crystal & symmetry & method & volume [Å³/atom] \\
\hline
K$_{4}$MoPtF$_{12}$ & R$\bar{3}$m & PBE & 17.4 \\